PBE predicts that ordered Hf0.4Zr0.6N (C2/m, No. 12) (remark: doubtful: it includes the strain energy of another functional's geometry) has an energy of formation of -1.92 eV per atom.

PET-MAD-S 1.6 (machine-learned potential) predicts that AuGaTe2 (I4/mcm, No. 140) has a volume of 26.8 Å³ per atom.

PBEsol gives BAlSbAs (P1, No. 1) an energy relative to the Pm order with 50% unlike pairs of -55.29 meV/atom.

HSE06 predicts that ordered Cd0.5Hg0.5S0.5Te0.25Se0.25 (Pm, No. 6) (+2.4% uniaxial strain along [001], other dimensions held) (remark: doubtful: the step to a band edge, which was taken from another method's bands, may not hold here) has a theoretical band gap of 0.00 eV.

PET-MAD-S 1.6 (machine-learned potential) predicts that Sc2TaBiN4 (P-6m2, No. 187) has an energy of formation of -1.21 eV per atom.

PBEsol+D3 gives chalcopyrite AgGaSe2 (I-42d) (remark: doubtful: the gap is so narrow that the bands may be inverted) a mean electron mass of 0.04 electron masses.

PBEsol predicts that Zr2NbV2Re (C2/m, No. 12) (-1.5% biaxial strain in the (010) plane) has a volume of 16.9 Å³ per atom.

PBE gives BaCrSb2 (I4/mmm, No. 139) (+1.5% uniaxial strain along [001]) a volume of 30.6 Å³ per atom.